formula	symmetry	system	theory	result
ZrGe₈Si₁₅S₄₈	P1, #1	-	r2SCANh	theoretical E_g^SOC 2.74 eV; crystallographic density D_x 2.63 g cm⁻³; energy relative to the most stable decomposition products 83 meV atom⁻¹
Gd8Nb7O28(PO4)	C2	-	hybrid DFT (HSE06)	theoretical E_g^SOC 5.37 eV
Cd₇Al₈SnSb₈Te₈	P1, #1	-	HSEsol	theoretical E_g^SOC 1.16 eV; crystallographic density D_x 5.17 g cm⁻³; energy relative to the most stable decomposition products 58 meV atom⁻¹
Ga32Al15O69(BO3)	P3	-	hybrid DFT (HSE06)	theoretical E_g^SOC 5.16 eV
Ga₁₅AlN₁₆	Im3̄m, #229	-	r2SCANh	theoretical E_g^SOC 2.04 eV; crystallographic density D_x 7.30 g cm⁻³; energy relative to the most stable decomposition products 464 meV atom⁻¹
Ra₃SrTi₄O₁₂	I4mm, #107	-	hybrid DFT (HSE06)	theoretical E_g^SOC 3.35 eV
Cu₄CdZnSn₂S₈	P4̄2m, #111	-	hybrid DFT (HSE06)	theoretical E_g^SOC 1.13 eV
RaSr7Nb16O32	Cm	-	r2SCANh	theoretical E_g^SOC 1.75 eV; crystallographic density D_x 6.24 g cm⁻³; energy relative to the most stable decomposition products 14 meV atom⁻¹
Zn₂₄InGa₂₃O₂₄N₂₄	Cm, #8	-	hybrid DFT (HSE06)	theoretical E_g^SOC 1.76 eV
Cd8Ga7AlP8S8	P1	-	r2SCANh	theoretical E_g^SOC 2.32 eV; crystallographic density D_x 4.45 g cm⁻³; energy relative to the most stable decomposition products 38 meV atom⁻¹
Y₄In₃Ga(AsO₄)₈	I4̄2m, #121	-	B3LYP	theoretical E_g^SOC 4.42 eV; crystallographic density D_x 5.08 g cm⁻³; energy relative to the most stable decomposition products 79 meV atom⁻¹
Zn₈Ge₇SiTe₈O₄₈	P312, #149	-	r2SCANh	theoretical E_g^SOC 3.89 eV; crystallographic density D_x 6.19 g cm⁻³; energy relative to the most stable decomposition products 17 meV atom⁻¹
Ca₈HgZnFe₆Si₁₆O₄₈	C2, #5	-	r2SCAN+U	theoretical E_g^SOC 2.28 eV
BaCa7Ge16O40	C2	-	hybrid DFT (HSE06)	theoretical E_g^SOC 4.49 eV; crystallographic density D_x 4.96 g cm⁻³; energy relative to the most stable decomposition products 24 meV atom⁻¹
Sc₁₆WMo₇O₄₈	Fmmm, #69	-	r2SCANh	theoretical E_g^SOC 2.95 eV; crystallographic density D_x 4.66 g cm⁻³; energy relative to the most stable decomposition products 53 meV atom⁻¹
Ba₁₆NbP₇O₂₄N₈	Cm, #8	-	r2SCANh	theoretical E_g^SOC 4.69 eV; crystallographic density D_x 5.45 g cm⁻³; energy relative to the most stable decomposition products 16 meV atom⁻¹
Mg₁₄CdZnO₁₆	P4/mmm, #123	-	hybrid DFT (HSE06)	theoretical E_g^SOC 4.55 eV
Cu8Zn16InAl7S32	I-42m	-	B3LYP	theoretical E_g^SOC 2.96 eV; crystallographic density D_x 3.69 g cm⁻³; energy relative to the most stable decomposition products 3 meV atom⁻¹
HfSe₁₅O₃₂	Cm, #8	-	HSE06+D3	theoretical E_g^SOC 4.76 eV; crystallographic density D_x 4.56 g cm⁻³; energy relative to the most stable decomposition products 52 meV atom⁻¹
CaCd₇O₈	P6̄m2, #187	-	hybrid DFT (HSE06)	theoretical E_g^SOC 1.33 eV; crystallographic density D_x 6.42 g cm⁻³; energy relative to the most stable decomposition products 19 meV atom⁻¹
In8SnSi7O28	Cm	-	r2SCANh	theoretical E_g^SOC 4.22 eV; crystallographic density D_x 5.19 g cm⁻³; energy relative to the most stable decomposition products 36 meV atom⁻¹
Ag₁₆Ga₁₆Te₇SeS₂₄	C2, #5	-	r2SCANh	theoretical E_g^SOC 1.94 eV; crystallographic density D_x 5.10 g cm⁻³; energy relative to the most stable decomposition products 23 meV atom⁻¹
Ag₂GaBSe₄	I4̄, #82	temperature: 300, carriers: electrons, doping: 19	r2SCAN's bands with HSE06's correction to the gap (with spin-orbit coupling)	theoretical E_g^SOC 1.90 eV
CaMg₄Hg₃Si₈P₁₆	I4̄, #82	-	r2SCANh	theoretical E_g^SOC 2.17 eV; crystallographic density D_x 3.57 g cm⁻³; energy relative to the most stable decomposition products 34 meV atom⁻¹